[DFT-HSE06] Fe2AgS3 (space group P21/c): density of states within about 0.4 eV of the Fermi energy = 0.272 states/eV per atom, spin polarisation near the Fermi level = 75.16 %, maximum site-projected spin moment = 2.901 μB
[PET-OMat-S (machine-learned potential)] CaZnTeO5 (space group C2/c), Ga atom occupying a Zn lattice site, 1-in-4 replacement: substitution energy = -0.66 eV